GGA-PBEsol run on ZrCo2Zn in Fm-3m, Mn substituting for Co, 1 in 16 finished: electronic density of states near the Fermi level (within about 0.4 eV) = 0.584 states/eV per atom, spin polarization near E_F = -16.14 %, net spin magnetic moment per cell = 1.449 Bohr magnetons, max. atomic spin moment m_s = 1.862 Bohr magnetons
HSE12s run on Al3 Pt1 in Pnma finished: electronic density of states near the Fermi level (within about 0.4 eV) = 0.204 states/eV per atom
r2SCAN+SOC run on B2 Cr1 V1 in Amm2, point defect Ti_V, 1 in 7 finished: electronic density of states near the Fermi level (within about 0.4 eV) = 0.475 states/eV per atom
r2SCAN+rVV10 run on Cu1 Ga1 Pd6 in P4/mmm, point defect Ga_Cu⁰, 32-atom cell finished: electronic density of states near the Fermi level (within about 0.4 eV) = 0.824 states/eV per atom
OFR2 run on S2 Se6 Ta1 W3 in P3m1, point defect Va_Se⁰ (site 2 of 6), 36-atom cell (remark: doubtful: the average over energy may be far from the value at the Fermi level itself, and can even change the other way) finished: electronic density of states near the Fermi level (within about 0.4 eV) = 0.228 states/eV per atom
DFT-LDA run on Ag1 Cu1 Sc1 Y1 in P4mm, point defect Y_Sc⁰, 32-atom cell finished: electronic density of states near the Fermi level (within about 0.4 eV) = 0.844 states/eV per atom
optB88-vdW run on D019 Fe3Sn finished: electronic density of states near the Fermi level (within about 0.4 eV) = 0.746 states/eV per atom, spin polarization near E_F = -21.37 %, max. atomic spin moment m_s = 2.307 Bohr magnetons; vs expt.: ordered moment = 2.27 μB (D0_19, for Fe, 77 K)
DFT-LDA run on Ag1 Mg2 Ni1 in Fm-3m finished: electronic density of states near the Fermi level (within about 0.4 eV) = 0.401 states/eV per atom
SOGGA run on Cu2 Hf4 Ti3 Zr3 in R-3m finished: electronic density of states near the Fermi level (within about 0.4 eV) = 1.333 states/eV per atom
rVV10 run on Mn1 Ni1 S1 Te1 in R3m finished: electronic density of states near the Fermi level (within about 0.4 eV) = 0.585 states/eV per atom, spin polarization near E_F = 30.96 %, max. atomic spin moment m_s = 3.557 Bohr magnetons
GGA-PBEsol run on Ga3Al3NAs5 in Pm, neutral Ga vacancy (site 3 of 3), 24-atom cell finished: electronic density of states near the Fermi level (within about 0.4 eV) = 0.329 states/eV per atom
GGA-PBEsol run on Ca3Ni7Si2 in C2/m, La substituting for Ca (16-fold site), 1 in 9 finished: electronic density of states near the Fermi level (within about 0.4 eV) = 0.565 states/eV per atom
r2SCAN+SOC run on β-Ta2N, point defect Mo_Ta, 1 in 18 finished: electronic density of states near the Fermi level (within about 0.4 eV) = 0.377 states/eV per atom
r2SCAN+SOC run on Ag2 Ca1 Ge1 Si1 in I4mm, point defect Ge_Si⁰, 25-atom cell finished: electronic density of states near the Fermi level (within about 0.4 eV) = 0.295 states/eV per atom
r²SCAN run on Hf1 Si8 Ti1 Zr2 in Amm2, point defect Ta_Zr, 1 in 8 finished: electronic density of states near the Fermi level (within about 0.4 eV) = 0.282 states/eV per atom
vdW-DF3-opt2 run on α-Ti2O3, point defect F_O, 4.17% F finished: electronic density of states near the Fermi level (within about 0.4 eV) = 0.600 states/eV per atom
r²SCAN run on hexagonal close-packed Ni, point defect Zn_Ni, 1 in 36 finished: electronic density of states near the Fermi level (within about 0.4 eV) = 1.384 states/eV per atom, spin polarization near E_F = -76.71 %, max. atomic spin moment m_s = 0.737 Bohr magnetons
HSE run on (111)-oriented Mn1 Sb2 surface in Pa-3, 7.5 Å film finished: electronic density of states near the Fermi level (within about 0.4 eV) = 0.379 states/eV per atom, spin polarization near E_F = -4.08 %, max. atomic spin moment m_s = 4.132 Bohr magnetons
BEEF-vdW run on F4 O3 Pu4 S1 in I-42m (remark: doubtful) finished: electronic density of states near the Fermi level (within about 0.4 eV) = 1.361 states/eV per atom, spin polarization near E_F = 100 %
GGA-PBEsol run on ZrCu4Al8 in Immm, neutral Al vacancy (site 3 of 4), 26-atom cell finished: electronic density of states near the Fermi level (within about 0.4 eV) = 0.290 states/eV per atom
rev-vdW-DF2 run on Mo1 Re1 S4 in Pc finished: electronic density of states near the Fermi level (within about 0.4 eV) = 0.478 states/eV per atom
HSE run on Mg3Y in Pm-3m, neutral Y-on-Mg antisite, 32-atom cell finished: electronic density of states near the Fermi level (within about 0.4 eV) = 0.615 states/eV per atom
DFT-LDA run on Co1 Fe1 Ni4 S8 in I-4m2, point defect Co_Ni⁰, 28-atom cell finished: electronic density of states near the Fermi level (within about 0.4 eV) = 0.554 states/eV per atom
r²SCAN run on Hf10 In3 Sb3 in P-62m, point defect C_i⁰, 32-atom cell finished: electronic density of states near the Fermi level (within about 0.4 eV) = 0.552 states/eV per atom